DFT results

compound, symmetry, case, method, remark, E_f [eV atom⁻¹], experiment
SrMgSi4, P6/mmm, -, HSE, doubtful: it includes the strain energy of another functional's geometry, -0.03, -
MoMn₂B₄, Immm, -, r²SCAN, doubtful: it includes the strain energy of another functional's geometry, -0.44, -
LaScGa₂, P4/mmm, -, HSE, -, -0.64, -
TaMo₂S₆, Cm, "freestanding sheet, 1-layer", HSE06+D3(BJ), doubtful: it includes the strain energy of another functional's geometry, -0.98, -
ScHfTi6, Amm2, -, TM, doubtful: it includes the strain energy of another functional's geometry, 0.04, -
TaMo₆, R3̄, -, r²SCAN+SOC, doubtful: it includes the strain energy of another functional's geometry, -0.06, -
Zr₃Si₂Ge, C2/c, -, DFT-LDA, doubtful: it includes the strain energy of another functional's geometry, -0.98, -
Ga₃Al₂P₅, Imm2, -, MACE-MPA-0 (machine-learned potential), -, -0.51, -
Y₂Cu₃Al₂, C2/m, -, r²SCAN+SOC, -, -0.37, -
manganese(II) dicyanamide, P4₂/mnm, -, PET-OMat-S+D3(BJ) (machine-learned potential), not the ground state, 0.17, -
HfZrMoO₆, Cm, -, r²SCAN, -, -3.18, -
Ba₃AsPS₈, P3m1, -, rSCAN, doubtful: it includes the strain energy of another functional's geometry, -1.39, -
RbIrTe₂, R3̄m, -, WC, doubtful: it includes the strain energy of another functional's geometry, -0.46, -
RuCoNi, C2/m, -, SOGGA, doubtful: it includes the strain energy of another functional's geometry, 0.17, -
NaSrAs, F4̄3m, -, revTPSS, doubtful: it includes the strain energy of another functional's geometry, -0.90, -
Ru6NiCu2Al5, P4mm, -, r²SCAN, -, -0.36, -
Ba₂IrGaN, P4/mmm, -, TM, doubtful: it includes the strain energy of another functional's geometry, -0.38, -
tricopper silicide, Pm3̄m, -, GGA-PBEsol, -, -0.10, Cu3Si (phase not stated): formation enthalpy = -13.6 kJ/mol
Mg₆Sn₅Bi, Immm, -, PET-OMat-S (machine-learned potential), -, -0.11, -
MgPb₂S₃, Immm, -, MACE-MPA-0 (machine-learned potential), -, -0.77, -
ScAl3As4S16, I-4, -, DFT-LDA, -, -0.56, -
BeCd₃Te₃Se, R3m, -, PET-MAD-S 1.6 (machine-learned potential), -, -0.59, -
Rh3Ru5, P2/m, -, SevenNet-0 (machine-learned potential), -, 0.04, -
Sr₂Te₃Se₃, Cm, -, r²SCAN, -, -1.07, -